{"compound": "orthorhombic KNaMg2As2", "space_group": "No. 25", "system": "S dopant on an As site (site 2 of 2), -1.5% (100) epitaxial strain, dopant fraction 1/8", "method": "PBEsol", "substitution energy [eV]": -0.40}
{"compound": "zinc-blende cadmium(II) telluride (1 1 0)", "space_group": "No. 216", "system": "6.8 Å slab", "method": "PBE", "surface energy per unit area [J/m2]": 0.22}
{"compound": "rhombohedral GaAl4As5", "space_group": "No. 160", "system": "Ge dopant on an As site (site 2 of 5), sublattice concentration 1/15", "method": "PBEsol", "lattice parameter along the a axis [Å]": 4.022, "c-axis length [Å]": 49.39, "average distance from the dopant site to its 4 nearest neighbors [Å]": 2.458, "change in average atomic volume [%]": 0.362}
{"compound": "Ir2PtPdSi4", "space_group": "Pm", "method": "PBEsol", "lattice parameter along the a axis [Å]": 5.421, "b lattice parameter [Å]": 3.524, "c-axis length [Å]": 6.027, "∠(a, c) of the conventional cell [deg]": 90.10}
{"compound": "trigonal ZrWN2", "space_group": "No. 143", "system": "Hf dopant on a Zr site (3-fold site), sublattice concentration 1/9", "method": "PET-OMat-S+D3(BJ) (machine-learned potential)", "substitution energy [eV]": 0.16}
{"compound": "cubic aluminium antimonide (AlSb)", "space_group": "No. 216", "system": "(1 1 0) surface plane, 11.0 Å slab", "method": "PBE", "average nearest-neighbor distance ⟨d_NN⟩ [Å]": 2.683, "z_max − z_min of the slab's atomic positions [Å]": 9.327, "smallest interatomic separation [Å]": 2.661}
{"compound": "orthorhombic Sr3As4 (0 1 0)", "space_group": "No. 43", "system": "4.4 Å slab", "method": "HSE06@PBE", "calculated E_g (direct) [eV]": 1.753}
{"compound": "tetragonal ZrTi2N2O (1 1 0)", "space_group": "No. 107", "system": "8.7 Å slab", "method": "r²SCAN", "work function φ [eV]": 2.20}
{"compound": "orthorhombic VWSi4 (0 1 0)", "space_group": "No. 65", "system": "3.9 Å slab", "method": "PBE", "work function φ [eV]": 4.43}
{"compound": "Ag3In2Sn", "space_group": "P4/mmm", "system": "Li substituting for Ag (next to 4 Ag and 8 In), 16.7% Li", "method": "LAK", "density of states within about 0.4 eV of the Fermi energy [states/eV per atom]": 0.303}
{"compound": "monoclinic BiSb3Te6", "space_group": "No. 8", "system": "2D slab, layer number N = 1", "method": "MACE-MPA-0 (machine-learned potential)", "remark": "doubtful: it includes the strain energy of another functional's geometry", "ΔH_f [eV/atom]": -0.17}
{"compound": "monoclinic Ru2GeSi (1 0 0)", "space_group": "No. 4", "system": "9.5 Å slab", "method": "PBEsol", "surface energy per unit area [J/m2]": 2.07}
{"compound": "CdAs", "space_group": "Pbca", "system": "(010) surface, 7.8 Å film", "method": "r²SCAN", "calculated E_g (direct) [eV]": 0.941}
{"compound": "tetragonal SiGeC2 (1 0 0)", "space_group": "No. 115", "system": "hydrogen-terminated film, 4.7 Å thick", "method": "SCAN", "valence band maximum below the vacuum level [eV]": 5.06}
{"compound": "tetragonal Hf2Zr2Si4Se3S", "space_group": "No. 107", "method": "PBE", "compression modulus [GPa]": 78}
{"compound": "β-BaZn2P2 (1 0 1)", "system": "3.8 Å slab", "method": "PET-MAD-S 1.6 (machine-learned potential)", "surface energy per unit area [J/m2]": 0.68}